Computed values

HSE06 hybrid DFT predicts that interstitial C near the interface of SiO2 on 4H-SiC(1-100) (5.1 Å into the amorphous SiO2 from interface 2, bonded to 1 O + 1 Si at charge +2, bonded to 1 O + 2 Si at charge -2) (remark: one site in one model; one charge is only metastable; includes a wider rearrangement of the stack; its depth differs with its charge; this method missed its lab check) has a Franck–Condon level for -2 → -1 above the valence band top of 4H-SiC of 3.26 eV, a reorganization energy in the final charge state, q = -2 → -1 of 1.36 eV and a mass-weighted distortion ΔQ (-1/-2) of 3.2 amu^½ Å.